[LAK on r2SCAN geometries] amorphous GaZnO_x (Ga/Zn = 2/1), O atom (bonded to 2 Ga and 1 Zn; 3.72 Å from the defect) at an O vacancy holding two H (charge 0; as two H on metals; the missing O was bonded to 2 Ga and 2 Zn; nearest metals Zn at 1.7 Å, Ga at 2.0 Å, Ga at 2.2 Å, Zn at 2.4 Å and Zn at 3.5 Å) (remark: such values missed their lab check; a learned potential made the glass): nuclear quadrupole coupling constant C_Q of ¹⁷O = 6.21 MHz
[HSE06 hybrid DFT] V_O–2H complex near the SiO2/GaN(1-100) interface, 0.7 Å from interface 1 on the amorphous SiO2 side (remark: one site in one model; includes a wider rearrangement of the stack; not checked against measurements): EB (positive = exothermic binding) from 2 atomic H, same charge +2 on both sides of the reaction = 7.48 eV, binding energy relative to 2 free H atoms (positive if bound), Fermi level at the VBM of GaN = 7.48 eV, energy gained on binding 2 isolated hydrogen atoms, Fermi level at mid-gap of GaN = 5.79 eV
[DFT-LDA] Ti-doped polar orthorhombic Hf0.75Zr0.25O2 (Pca2₁) with Ti on 3.12% of cation sites, fully relaxed, single Hf23Zr8TiO64 SQS (remark: not checked against measurements): B_VRH = 232 GPa, shear modulus (Voigt–Reuss–Hill average) = 117 GPa
[HSE06 on r2SCAN geometries] amorphous indium gallium zinc oxide with an atomic ratio of In:Ga:Zn = 1:4:1, O atom (bonded to 2 Ga and 2 Zn; 2.82 Å from the defect) at an O vacancy (charge 0; the missing O was bonded to 2 Ga and 1 Zn; nearest metals Ga at 1.5 Å, Ga at 1.6 Å, Zn at 2.2 Å, Zn at 3.6 Å and Zn at 3.6 Å) (remark: such values missed their lab check; a learned potential made the glass): nuclear quadrupole coupling constant C_Q of ¹⁷O = 3.18 MHz
[r2SCAN meta-GGA] O vacancy plus added NH near the interface between amorphous Al2O3 and the amorphous InGaZnO4 beneath it, 6.4 Å from interface 1 on the amorphous InGaZnO4 side (remark: one site in one model; one charge is only metastable; the glass itself may hold the carrier; the passivant doesn't stay bonded at the defect; includes a wider rearrangement of the stack; an unsure charge correction; its depth differs with its charge; the same calculation in HSE06 missed its lab check): ε(+4/+3) − E_VBM, a-InGaZnO4 = 1.53 eV
[r2SCAN meta-GGA] F-43m 3C-SiC with V impurities filling 3.12% of the Si sites (N_V = 1.5×10²¹ cm⁻³), periodic doping, neutral charge state, lattice vectors held at pristine r2SCAN values, -42m symmetry at the dopant, SOC off (remark: not checked against measurements; another form is close in energy, and other methods may prefer it): theoretical ε̄_d(maj) − EV of the in-gap V d level, majority spin = 1.28 eV, theoretical bottom of the majority-spin vanadium d band inside the band gap above the valence-band edge = 1.19 eV, theoretical E_top(V d, majority spin, in gap) − E_VBM = 1.35 eV, occupation of the in-gap V d level in the majority-spin channel = 100 %, localization on V of the majority-spin V d level in the gap = 82 %
[optB88-vdW//rev-vdW-DF2] reaction Zr(CH3O)(MeCp)2(CH3)* → Zr(CH3O)(MeCp)(CH3)* + (MeCp)* on Si-terminated ZrSi2(021) (axes c < a < b) (remark: the same calculation in rev-vdW-DF2 missed its lab check; the saddle is mainly another motion than the bond's breaking): forward barrier Ea,fwd, referenced to the adsorbed reactant = 1.77 eV, apparent activation energy relative to the gas-phase reactant = 0.27 eV
[HSE06 on r2SCAN geometries] amorphous InZnO_x (In/Zn = 2/1), O atom (neighbours In at 2.10 Å (which has 6 O), In at 2.11 Å (6 O), Zn at 2.14 Å (5 O), In at 2.18 Å (4 O); 2.85 Å from the defect) at an O vacancy holding one H (charge 0; as H on metal; the missing O was bonded to 2 In and 1 Zn; nearest metals In at 2.1 Å, In at 2.2 Å, Zn at 2.8 Å, In at 3.5 Å and Zn at 3.7 Å) (remark: a learned potential made the glass; it may ionize in a larger cell; this form is never the stable one in HSE06): s-orbital spin population in the atom's PAW sphere = 0.009 electrons, atomic p spin population (PAW sphere) = 0.059 electrons
[ωB97X-D3(BJ)] transition state for the gas-phase ligand-exchange reaction RhF6 + SiH2I2 → RhF5I + SiH2FI, quartet path, step 2 of 2: distance between the Si and F atoms that become bonded in the reaction = 1.63 Å, MBO of the Si–F bond that forms in the reaction = 0.91
[LAK on r2SCAN geometries] amorphous InZnO_x (In/Zn = 5/1), In atom (bonded to 6 O at 2.12 to 2.40 Å), defect-free, melt-quenched sample 7 (remark: such values missed their lab check, which had only other elements; a learned potential made the glass; the sign means little, as η is near 1): ¹¹⁵In NQCC (C_Q) = 218 MHz
[HSE06 on r2SCAN geometries] silver interstitial in amorphous Si2N2O, Fermi energy at midgap (remark: not checked against measurements; a learned potential made the glass; the guest binds to a flaw of the glass in some cells): ground-state charge state = 1 e
[HSE06 hybrid DFT] diamond (carbon), Be_C-Sn_C, ground-state configuration in each charge state: defect relaxation volume in charge state +1 at EF = E_VBM = 15.3 Å3, relaxation volume (charge state +1, electron reservoir at the CBM) = 16.1 Å3, minimum dE_f/dε over defect orientations for biaxial tensile strain in the (001) plane, q = +1, EF at the VBM = -819 meV/%, largest (most positive) strain derivative of the formation energy among defect orientations, (001) biaxial tension, charge state +1, Fermi level at the valence band maximum = -774 meV/%, dE_f/dε for uniaxial stress ∥ [110] (ε > 0 in tension, q = +1, EF = E_VBM, min. over orientations) = -543 meV/%, upper limit over orientations of the formation energy vs. tensile strain slope, uniaxial stress along [110], charge +1, Fermi energy at the valence band edge = -268 meV/%
[a collision-limit estimate on CCSD(T)//PBE0-D3(BJ)] gas-phase reaction ScCl3(py) → ScCl3 + pyridine, py: pyridine (remark: not checked against measurements): maximum possible log10 k∞ at 200 °C, k∞ in s⁻¹ = -1.8, maximum possible log10 k∞ at 300 °C, k∞ in s⁻¹ = 1.7, maximum possible log10 k∞ at 400 °C, k∞ in s⁻¹ = 4.1
[RPBE on rescaled r2SCAN geometries] columbium (Nb) [Im-3m], freestanding 0.7-nm-thick (110)-oriented thin film, slab of 3 atomic layers, ordered N adlayer (6.4 atoms/nm²) on the top surface, 300 K, transport along [001] (remark: not checked against measurements): ballistic conductance per width G/W at -0.2 eV relative to the Fermi level = 10.5 G₀/nm, ballistic conductance per width G/W at -0.1 eV relative to the Fermi level = 10.7 G₀/nm, ballistic conductance per width G/W at +0.1 eV relative to the Fermi level = 10.1 G₀/nm, ballistic conductance per width G/W at +0.2 eV relative to the Fermi level = 10.8 G₀/nm
[DFT (PBEsol)] nickel monoaluminide (NiAl) [Pm-3m], under (110)[1-10] shear, all other stress components relaxed: true (Cauchy) shear stress when sheared by 1.4% = 0.55 GPa, true (Cauchy) shear stress when sheared by 3.5% = 1.34 GPa, true (Cauchy) shear stress when sheared by 7% = 2.54 GPa, true (Cauchy) shear stress when sheared by 10.5% = 3.59 GPa, true (Cauchy) shear stress when sheared by 14% = 4.56 GPa, true (Cauchy) shear stress when sheared by 17.5% = 5.48 GPa
[rev-vdW-DF2 on r2SCAN+rVV10 geometries] one He atom on free-standing 1H-MoS2 monolayer doped with one O on an upper-face S site (remark: r2SCAN+rVV10 missed its lab check on the few such cases measured): ΔE_ads for physisorption on the top side, negative when bound = -0.029 eV
[r2SCAN+rVV10] α-cristobalite SiO2(101) with 4.9 single silanols per nm², reaction O-SiH2Me* + O3 → O-SiH2(OOOMe)* (oxidant's insertion; following O-H* + SiH3Me → O-SiH2Me* + H2; the grafted Si is bonded to one O of the surface), 1.63 nm² cell (remark: not checked against measurements): pre-reaction adsorption energy, negative when bound = -0.33 eV, reaction energy from separated reactants to product = -3.05 eV
[PW6B95-D3(BJ)//ωB97X-D3(BJ)] gas-phase ligand exchange Ti(N(CH3)2)2Cl2 + SiH3N(CH3)2 → Ti(N(CH3)2)3Cl + SiH3Cl (remark: not checked against measurements): ΔHr(T = 298 K) = 28.4 kJ/mol
[HSE06 hybrid DFT] oxygen interstitial close to the amorphous HfO2/amorphous Al2O3 interface, d = 3.2 Å from interface 2 (a-HfO2 side), Al_1Hf_1O_1 neighbour shell at q = +2, Al_1Hf_2 at q = -2 (remark: one site in one model; a metastable level; this method missed its lab check): ε(0/-1) − E_VBM, a-HfO2 = 2.37 eV, CTL (0/-1) depth below the a-HfO2 CBM = 3.18 eV, ε(0/-1) − E_VBM, a-Al2O3 = 2.12 eV, CTL (0/-1) depth below the a-Al2O3 CBM = 3.32 eV
[binary-encounter-Bethe (BEB) theory on G0W0 levels//ωB97X-D3(BJ)] gaseous Pt(C2Me2)(CO)2, name: (2-butyne)dicarbonylplatinum (remark: not checked against measurements): electron-impact total ionization cross section (TICS) at 70 eV = 23.5 Å², electron-impact total ionization cross section (TICS) at 100 eV = 23.1 Å², electron-impact total ionization cross section (TICS) at 200 eV = 18.7 Å², electron-impact total ionization cross section (TICS) at 500 eV = 11.2 Å², electron-impact total ionization cross section (TICS) at 1000 eV = 6.84 Å²
[optB86b-vdW on r2SCAN geometries] molybdenum monophosphide (MoP) [P-6m2], Sn_Mo center, chemical potentials bounded by the elemental phases or spontaneous vacancy formation, competing compounds not considered (remark: not checked against measurements): defect formation energy of dissolved Sn, Mo-rich chemical potentials, bulk Sn reference = 4.86 eV, defect formation energy of dissolved Sn, P-rich chemical potentials, bulk Sn reference = 3.49 eV
[DFT (PBEsol)] diffusion of rhenium in bulk rhodium (remark: the same calculation in r2SCAN missed its lab check; not relaxed in its magnetic state): overall diffusion activation energy (migration plus any defect formation) = 4.83 eV
[harmonic transition-state theory on RPBE//rev-vdW-DF2] SiH2Cl2* scission to SiHCl2* + H* on Si-terminated IrSi (011) (axis convention b < a < c) precovered by 19.1 Ir nm⁻², slab cell with a surface area of 1.57 nm² (remark: the saddle is mainly another motion than the bond's breaking): log10 of the reactive sticking coefficient at 300 °C = -7.4
[r2SCAN meta-GGA] a regular In-O bond near the interface of Al2O3 on cation-terminated In0.5Ga0.5As(001), 0.5 Å into the amorphous Al2O3 from interface 1, the upper cation-terminated (001) face of In0.5Ga0.5As against Al2O3, total charge 0, reaction: among the atoms of In-O + HF, a step that breaks In-O and F-H and forms O-H (remark: one path at one site in one model; a more direct path may be much lower; not checked against measurements): forward barrier height = 0.05 eV, reverse barrier = 1.13 eV